First-principles data

formula	space group	method	remark	net magnetic moment [μB/atom]
Rb2GdScO4	P2/c	DFT-HSE06	the magnetic order is undecided	0.0
Cs6K2Au5Br3	#123	r2SCAN+rVV10	-	0.0
Sc2Ti5MoN8	#12	DFT-r2SCAN	-	0.0
Sc4GeSe3	#58	DFT-r2SCAN	-	0.0
TiSi2	#141	DFT-r2SCAN	-	0.0
TaNi	#63	DFT-r2SCAN	-	0.0
MnInReO7	#147	r2SCAN+U+rVV10	the magnetic order is undecided	0.3
V4Cr2Tc3	#164	DFT-r2SCAN	-	0.0